CdHgS2(100) (space group Pca21, orthorhombic), film thickness 10.8 Å / LDA (remark: doubtful: it includes the strain energy of another functional's geometry) / surface energy γ: 0.47 J m⁻²
FeCoSi4 (space group C2/m, monoclinic) / PBEsol / lattice parameter a: 12.49 Å / b: 3.759 Å / lattice constant c: 6.541 Å / D_calc: 4.987 g/cm3 / β angle of the conventional unit cell: 100.1 °
Sc4AlGaN6 (space group Cmmm) / HSE06 (remark: doubtful: it includes the strain energy of another functional's geometry) / ΔH_mix relative to Sc2GaN3 (I4/mmm) and Sc2AlN3 (I4/mmm): 1.236 meV/atom
C49 TiSi2 (space group Cmcm, orthorhombic), neutral interstitial hydrogen atom, 30-atom cell, Si-rich growth conditions / PBE (remark: doubtful: it includes the strain energy of another functional's geometry) / formation energy E_f: 1.15 eV
GeSc2SeTe3(100) (space group Imm2, orthorhombic), film thickness 11.6 Å / PBE / E_vac − E_CBM: 4.19 eV
Ag, (0001)-oriented film, with a thickness of about 14 Å / LDA / density of states within about 0.2 eV of the Fermi energy: 0.306 states/eV per atom
Ni2Ge (space group Pnma), (010) surface, 7.7 Å film / rVV10 / density of states within about 0.2 eV of the Fermi energy: 0.657 states/eV per atom
Ga2AlPAs2 (space group Pm, monoclinic) / PBEsol / average distance between Ga and its 4 nearest neighbours: 2.426 Å
TaNb2N3 (space group P-6m2, hexagonal), vanadium replacing niobium, (0001)-oriented, in-plane biaxial strain of +1.5%, 1 of 8 sites doped / PBEsol / lattice parameter a: 2.975 Å / lattice constant c: 8.477 Å / average distance from the dopant site to its 6 nearest neighbors: 2.197 Å / change in average atomic volume: -0.771 %
W2MoSi6 (space group C222), (001) surface, 6.6 Å film / PBEsol / surface energy γ: 2.34 J m⁻²
O1-NiO2 (space group P-3m1, trigonal), 2D form, layer count 3 / PBE+D2 / E_vac − E_CBM: 7.05 eV
CoFe(11-20) (space group R-3m, rhombohedral), film thickness 5.1 Å / PET-OMat-S (machine-learned potential) / surface energy γ: 2.41 J m⁻²
BaZnO2(10-10) (space group P3121, trigonal), film thickness 11.9 Å / PBEsol / E_vac − E_VBM: 4.23 eV
SrMn2O4 (space group C2/c) / PBE+U / theoretical largest eigenvalue gap in the neighborhood of the Fermi level: 2.272 eV / theoretical E_LUMO − E_HOMO: 2.272 eV
Sn2Ge5Si5 (space group P1, triclinic), neutral silicon-on-tin antisite defect (site 2 of 2), supercell of 36 atoms / PBEsol / theoretical E_LUMO − E_HOMO: 0.117 eV
SnPt2S6, Br substituting for S (next to 1 Pt and 2 Sn) in a sheet, 1 in 18 / r2SCAN / E_vac − E_CBM: 4.79 eV